2H-MoS2, defect pair of O at the S position and F at the S position, 2H phase, experimental lattice parameters, -1 charge state, Cs symmetry
functional: DFT (r2SCAN)
mean distance from O to 3 Mo neighbours (for the defect's O): 2.040 Å
mean distance from F to 2 Mo neighbours (for the defect's F): 2.136 Å
net spin moment: 0 μB